| Formula | Space group | Theory | ΔE_f [eV atom⁻¹] |
|---|---|---|---|
| Mg7S11Zr2 | C2/m | PBEsol | -1.47 |
| BGe2Ir3Mn3 | P-6 | r2SCAN | -0.39 |
| Br3ClLi4 | R-3m | r²SCANh | -1.84 |
| TaRuSi | Ima2 | r2SCAN | -0.68 |
| Ga5NiU | P4/mmm | r2SCAN | -0.41 |
| CsTl2BiBr6 | P21/c | r²SCAN+rVV10 | -1.12 |
| Al2F2O5Yb3 | I4/mmm | r2SCAN | -3.39 |
| paraelectric Sn2P2Se6 | P21/c | HSE06+D3 | -0.30 |
| Ge2Ir2K | I4/mmm | PBEsol | -0.28 |
| AgF6N2Sb | P-1 | r2SCAN | -1.77 |
| Br6IIr3Te | R3m | r²SCAN+rVV10 | -0.32 |
| LaMoO6SrTi | I-4 | r2SCAN | -3.13 |
| SeTa2 | P4/nmm | optB86b-vdW | -0.46 |
| BiEuY | I4/mmm | r²SCAN+rVV10 | -0.88 |
| CrMoN2 | R3m | r2SCAN | -0.63 |
| LiO2Tl | Pna21 | PBE | -1.14 |